Computed values

NiCuAl3 (P3m1) / DFT-PBEsol / volume: 13.9 Å³/atom